Computed values

crystal  system  method  remark  mean S-Ru ICOHP (added S bonded to 4 Ru) [eV]  mean S-Ru bond order ICOBI (added S bonded to 4 Ru)
S-covered Ru(10-10) at a coverage of 1.1 S atoms/nm², starting from the clean surface  0.92 nm² surface cell  r2SCAN+rVV10  from a provisional projection; r2SCAN+rVV10's magnetism here may be an artefact  -2.59  0.42